Q: What does vdW-DF-cx give for LuSbO4 (Cmmm) (remark: doubtful: it includes the strain energy of another functional's geometry)?
A: The formation enthalpy is -2.29 eV per atom.

Task: estimate the HSE06+D3(BJ) result for Bi2Sb2S3Se3 (R3m).
Answer: calculated direct band gap 0.725 eV and harmonic average of the effective mass of holes over crystal directions 0.406 m₀

Task: estimate the DFT (r2SCAN) result for BiYNa2Te4 (P2/m).
Answer: minimum distance from Na to its nearest neighbors 3.238 Å and first-shell Na bond distance (max.) 3.278 Å

Q: What does DFT (r2SCAN) give for ScZnGaSi (Pmmm) (on the lattice of ScZnGaAl)?
A: The average DOS within approximately ±0.2 eV of the Fermi level is 0.408 states/eV per atom, the directionally averaged bare plasma frequency is 6.716 eV and the mean ρ0 × λ over crystal directions is 9.843 10⁻¹⁶ Ω m².

Q: What does MACE-MPA-0 (machine-learned potential) give for CuYSe2 (C2/m)?
A: The formation enthalpy is -1.24 eV per atom.

Task: estimate the hybrid DFT (HSE06) result for YSb (P63/mmc).
Answer: calculated energy gap 0.00 eV

Q: What does DFT (PBEsol) give for ZnCuNiLu (R3m)?
A: The θD from elastic constants is 272.9 K.

Task: estimate the MACE-MPA-0 (machine-learned potential) result for V2Nb2GeSi (P4mm).
Answer: bulk modulus B 155 GPa

Q: What does MS2 give for CdCu2Sr2O2S2 (I4/mmm) (in the unit cell of Sr2Cu2ZnO2S2)?
A: The average DOS within approximately ±0.2 eV of the Fermi level is 0.037 states/eV per atom.

Task: estimate the MACE-MPA-0 (machine-learned potential) result for IrZnNaH6 (F-43m).
Answer: elastic constant C11 96.36 GPa, elastic constant C12 49.57 GPa and elastic constant C44 -1.63 GPa

Task: estimate the DFT (LDA) result for PtCs2H6 (Fm-3m).
Answer: calculated energy gap 3.51 eV

Q: What does HISS+SOC give for MgZn3Se4 (P-43m)?
A: The effective mass of electrons is 0.16 m₀.